Calculated properties

an excess oxygen atom in a-Ti35Al15N50 (averaged over structural models) was studied in r2SCAN (remark: not checked against measurements; a most stable site has a host atom moved to another place, and a lower one may have been missed; a learned potential made the glass), where its zero-point correction to the solution energy at the most stable site (from triplet O2 gas) equals 0.04 eV.
Within r2SCAN, an excess nitrogen atom in a-Ta36Si14N50 (averaged over structural models) (remark: not checked against measurements; the glass itself settled at a site, which makes this unsure; a cell of the glass isn't fully settled; a learned potential made the glass) is found to have a zero-point correction to the solution energy at the most stable site (from N2 gas) of 0.04 eV.
an excess oxygen atom in a-Ta36Si14N50 (averaged over structural models) was studied in r2SCAN (remark: not checked against measurements; the glass itself settled at a site, which makes this unsure; a cell of the glass isn't fully settled; a learned potential made the glass), where its zero-point correction to the solution energy at the most stable site (from triplet O2 gas) equals 0.04 eV.